Calculated properties

With DFT-PBEsol, we obtain for B3PAsSb in Imm2 a hole mass (harmonic mean over directions) of 0.239 m_e, a shear modulus (Hill average) of 116.0 GPa, a Young's modulus (Hill average) of 270.5 GPa, a Poisson's ratio (Hill average) of 0.166 and a Vickers hardness (empirical estimate) of 17.52 GPa.

Calculations on NbTaCa4N6 in C2 with r²SCAN+rVV10 yield a hole mass (harmonic mean over directions) of 0.567 m_e.

Calculations on AgCdPO4 in I-4 with DFT (r2SCAN) yield a hole mass (harmonic mean over directions) of 3.486 m_e.

With DFT (r2SCAN), we obtain for Cd2Hg2SeTe3 in Fmm2 (remark: doubtful: the gap is so narrow that the bands may be inverted) a hole mass (harmonic mean over directions) of 0.059 m_e.

With TASK, we obtain for Cd3SbBr2Cl in Pm a hole mass (harmonic mean over directions) of 0.309 m_e.

With r²SCAN+D3(BJ)-ATM, we obtain for Na2H2Cl3F in Pm (remark: doubtful) a hole mass (harmonic mean over directions) of 2.391 m_e.

Calculations on Mg4HgO5 in I4/m with hybrid DFT (HSE06) (remark: doubtful) yield a hole mass (harmonic mean over directions) of 1.659 m_e.

Calculations on KCsS in F-43m with TASK (remark: doubtful) yield a hole mass (harmonic mean over directions) of 2.967 m_e.

With PBEsol+D3(BJ), we obtain for Li3BaSr2P3 in R32 (remark: doubtful) a hole mass (harmonic mean over directions) of 0.200 m_e.

With DFT-PBEsol, we obtain for FeLaF6 in Fm-3m (remark: doubtful) a hole mass (harmonic mean over directions) of 1.377 m_e.

Calculations on TiSi4C5 in P3m1 with AK13 (remark: doubtful) yield a hole mass (harmonic mean over directions) of 0.698 m_e.

Calculations on BiNb2Li3O9 in P-3m1 with DFT-PBEsol yield a hole mass (harmonic mean over directions) of 1.684 m_e.

With DFT (LDA), we obtain for AsSeCl in P3m1 a hole mass (harmonic mean over directions) of 0.747 m_e, a shear modulus (Hill average) of 21.11 GPa, a Young's modulus (Hill average) of 52.79 GPa, an elastic constant C11 of 96.31 GPa and an elastic constant C12 of 26.64 GPa.

With mTASK, we obtain for Hf2SnPtS8 in C2/m (remark: doubtful) a hole mass (harmonic mean over directions) of 0.922 m_e.

With DFT (r2SCAN), we obtain for ZnSr2O3 in Pnma a hole mass (harmonic mean over directions) of 1.249 m_e.

With DFT (r2SCAN), we obtain for AlGa4As5 in I-4m2 a hole mass (harmonic mean over directions) of 0.151 m_e.

Calculations on La4Ba3O9 in R3 with DFT-PBEsol (remark: doubtful) yield a hole mass (harmonic mean over directions) of 2.245 m_e.

Calculations on PbHgLi2O4 in I-42m with DFT-PBEsol (remark: doubtful: the gap is so narrow that the bands may be inverted) yield a hole mass (harmonic mean over directions) of 2.386 m_e.

Calculations on CuKS in Cmcm with DFT (LDA) yield a hole mass (harmonic mean over directions) of 1.138 m_e.

Calculations on LaSbO4 in I41/a with WC (remark: doubtful) yield a hole mass (harmonic mean over directions) of 3.528 m_e.

With r²SCAN+D3(BJ), we obtain for SrAs2Sc2O7 in R32 a hole mass (harmonic mean over directions) of 1.989 m_e.

With DFT (r2SCAN), we obtain for AlGa2P2As in Cm a hole mass (harmonic mean over directions) of 0.233 m_e.

Calculations on AsSe2S3F in P1 with rVV10 yield a hole mass (harmonic mean over directions) of 0.670 m_e, a shear modulus (Hill average) of 7.88 GPa, a Young's modulus (Hill average) of 20.49 GPa, a highest zone-centre vibration of the computed cell of 441.0 cm⁻¹ and a Poisson's ratio (Hill average) of 0.301.

With DFT-PBEsol, we obtain for ZnHgCaS3 in P3m1 a hole mass (harmonic mean over directions) of 0.480 m_e.

With r²SCAN+rVV10, we obtain for NbAlPb2O6 in P4/mmm a hole mass (harmonic mean over directions) of 0.472 m_e.

With MS-PBEl, we obtain for Ra2SeF2 in I4/mmm (remark: doubtful) a hole mass (harmonic mean over directions) of 0.939 m_e.

Calculations on Mg2Al3InO8 in Cm with hybrid DFT (HSE06) (remark: doubtful) yield a hole mass (harmonic mean over directions) of 2.100 m_e.

With DFT-PBEsol, we obtain for ZnMg4S2SeTe2 in Cm (remark: doubtful) a hole mass (harmonic mean over directions) of 0.634 m_e.

Calculations on Ba4Se3Te in Pmmm with MGGAC yield a hole mass (harmonic mean over directions) of 0.577 m_e.

Calculations on Mg7S2Se3Te2 in R3m with r²SCAN+rVV10 yield a hole mass (harmonic mean over directions) of 0.519 m_e.

With TASK, we obtain for SrB2S4 in Cccm (remark: doubtful) a hole mass (harmonic mean over directions) of 0.763 m_e.

With DFT (r2SCAN), we obtain for SnZnTeO6 in P312 a hole mass (harmonic mean over directions) of 3.402 m_e.